DFT results

Q: What does r2SCAN give for Mg3GaN in Pm-3m (remark: without scattering by electrons; metallic, and in good metals electrons carry most of the heat; the lattice part leaves out scattering by electrons, so may be too high)?
A: The κe (Wiedemann–Franz, 300 K) is 55.00 W m-1 K-1, the lattice thermal conductivity along the a axis at 300 K from the Boltzmann transport equation with r2SCAN is 7.93 W m-1 K-1, the lattice thermal cond. κ_latt ∥ b (T = 300 K, r2SCAN, Boltzmann eq.) is 7.93 W m-1 K-1, the r2SCAN BTE lattice thermal conductivity along c at 300 K is 7.93 W m-1 K-1, the mean κ_lat at 300 K with no phonon–isotope scattering (r2SCAN phonon BTE) is 8.27 W m-1 K-1 and the lattice thermal conductivity along the most conductive direction at 300 K (BTE, r2SCAN) is 7.93 W m-1 K-1.

Q: What does Boltzmann equation in the hybrid HSE06 give for Hf2InN in P63/mmc, No. 194 (remark: without scattering by electrons; metallic, and in good metals electrons carry most of the heat; the lattice part leaves out scattering by electrons, so may be too high)?
A: The r²SCAN Wiedemann-Franz electronic thermal conductivity κel at 300 K is 31.00 W m-1 K-1, the max/min LTC anisotropy at 300 K (DFT-HSE06 + BTE) is 2.06, the lowest directional lattice thermal conductivity at 300 K from the Boltzmann transport equation with HSE06 is 12.15 W m-1 K-1 and the directionally averaged HSE06 κL at 300 K is 20.7 W m-1 K-1.

Task: estimate the Boltzmann equation in r²SCAN result for CaGeN in P4/nmm (remark: without scattering by electrons; metallic, and in good metals electrons carry most of the heat; the lattice part leaves out scattering by electrons, so may be too high).
Answer: r²SCAN Wiedemann-Franz electronic thermal conductivity κel at 300 K 34.00 W m-1 K-1, lattice thermal conductivity anisotropy κ_max/κ_min at 300 K (r2SCAN) 1.15, smallest principal value of the lattice thermal conductivity tensor at 300 K calculated with the r²SCAN functional 5.96 W m-1 K-1 and isotropic average of the lattice thermal conductivity tensor at 300 K (Boltzmann transport, r2SCAN meta-GGA) 6.26 W m-1 K-1

Q: What does Boltzmann equation in r²SCAN give for Pd2InSe3 in P-3m1 (remark: without scattering by electrons; metallic, and in good metals electrons carry most of the heat; the lattice part leaves out scattering by electrons, so may be too high)?
A: The r²SCAN Wiedemann-Franz electronic thermal conductivity κel at 300 K is 12.00 W m-1 K-1, the lattice thermal conductivity anisotropy ratio κ_max/κ_min at 300 K (BTE, r2SCAN) is 1.42, the minimum over directions of the lattice thermal conductivity κl at 300 K from r2SCAN Boltzmann transport is 1.17 W m-1 K-1 and the isotropic average of the lattice thermal conductivity tensor at 300 K (Boltzmann transport, r2SCAN meta-GGA) is 1.50 W m-1 K-1.

Task: estimate the r²SCAN+rVV10 result for Sc2SiS in Cmcm, No. 63 (remark: without scattering by electrons; metallic, and in good metals electrons carry most of the heat; the lattice part leaves out scattering by electrons, so may be too high).
Answer: r²SCAN Wiedemann-Franz electronic thermal conductivity κel at 300 K 19.00 W m-1 K-1, lattice thermal conductivity along the a axis at 300 K from the Boltzmann transport equation with r2SCAN 21.07 W m-1 K-1, lattice thermal cond. κ_latt ∥ b (T = 300 K, r2SCAN, Boltzmann eq.) 11.06 W m-1 K-1, r2SCAN BTE lattice thermal conductivity along c at 300 K 22.45 W m-1 K-1, mean κ_lat at 300 K with no phonon–isotope scattering (r2SCAN phonon BTE) 18.40 W m-1 K-1 and lattice thermal conductivity along the most conductive direction at 300 K (BTE, r2SCAN) 22.45 W m-1 K-1

Q: What does Boltzmann equation in the hybrid HSE06 give for Sc3InN2 in P63/mmc, No. 194 (remark: without scattering by electrons; metallic, and in good metals electrons carry most of the heat; the lattice part leaves out scattering by electrons, so may be too high)?
A: The r²SCAN Wiedemann-Franz electronic thermal conductivity κel at 300 K is 41.00 W m-1 K-1, the max/min LTC anisotropy at 300 K (DFT-HSE06 + BTE) is 2.18, the lowest directional lattice thermal conductivity at 300 K from the Boltzmann transport equation with HSE06 is 7.75 W m-1 K-1 and the direction-averaged lattice thermal conductivity κ_lat at 300 K from the HSE06 phonon BTE is 13.85 W m-1 K-1.

Q: What does r2SCAN give for Hf2AlN MAX phase (remark: without scattering by electrons; metallic, and in good metals electrons carry most of the heat; the lattice part leaves out scattering by electrons, so may be too high)?
A: The κe (Wiedemann–Franz, 300 K) is 40.00 W m-1 K-1, the lattice thermal conductivity along the a axis at 300 K from the Boltzmann transport equation with r2SCAN is 28.05 W m-1 K-1, the lattice thermal cond. κ_latt ∥ b (T = 300 K, r2SCAN, Boltzmann eq.) is 28.05 W m-1 K-1, the r2SCAN BTE lattice thermal conductivity along c at 300 K is 16.17 W m-1 K-1, the mean κ_lat at 300 K with no phonon–isotope scattering (r2SCAN phonon BTE) is 25.06 W m-1 K-1 and the lattice thermal conductivity along the most conductive direction at 300 K (r2SCAN) is 28.05 W m-1 K-1.

Q: What does HSE06 give for Sc2GeSe in R-3m, No. 166 (remark: without scattering by electrons; metallic, and in good metals electrons carry most of the heat; the lattice part leaves out scattering by electrons, so may be too high)?
A: The r²SCAN Wiedemann-Franz electronic thermal conductivity κel at 300 K is 29.00 W m-1 K-1, the κph(300 K) along a from HSE06 Boltzmann transport calculations is 12.86 W m-1 K-1, the bb component of the lattice thermal conductivity tensor at 300 K (BTE with HSE06 force constants) is 12.86 W m-1 K-1, the lattice thermal conductivity along the c axis at 300 K (BTE, HSE06) is 12.11 W m-1 K-1, the average isotopically pure lattice thermal conductivity at 300 K (BTE, HSE06) is 13.63 W m-1 K-1 and the lattice thermal conductivity along the most conductive direction at 300 K from the Boltzmann transport equation with HSE06 is 12.86 W m-1 K-1.